{"formula": "surface reaction Al(CH₃)F₂_ads → Al(CH₃)F_ads + F_ads on single-crystal Ru(0001)", "xc": "harmonic transition-state theory on optB88-vdW//rev-vdW-DF2", "remark": "the same calculation in rev-vdW-DF2 missed its lab check on barriers", "log10 of the rate constant of the forward reaction in s⁻¹ at 200 °C": 3.1, "log10 of the rate constant of the forward reaction in s⁻¹ at 300 °C": 5.0, "log10 of the rate constant of the forward reaction in s⁻¹ at 400 °C": 6.2, "log₁₀(k_−1/s⁻¹), reverse step, per site with θ = 1 for each reacting adsorbate, T = 300 °C": 11.6, "log10 of the reactive sticking coefficient at 300 °C": -0.2}
{"formula": "the reaction MoO2Cl2* → MoO2Cl* + Cl* on Mo(110) precovered with 23.2 B per nm²", "case": "1.12 nm² cell", "xc": "harmonic transition-state theory on r2SCAN+rVV10//rev-vdW-DF2", "remark": "the same calculation in rev-vdW-DF2 missed its lab check on clean surfaces' barriers; may be too fast, as any rise to the separated fragments isn't counted", "log10 of the rate constant of the forward reaction in s⁻¹ at 200 °C": 6.3, "log10 of the rate constant of the forward reaction in s⁻¹ at 300 °C": 7.3, "log10 of the rate constant of the forward reaction in s⁻¹ at 400 °C": 8.1, "log10 of the reactive sticking coefficient at 300 °C": 0.0}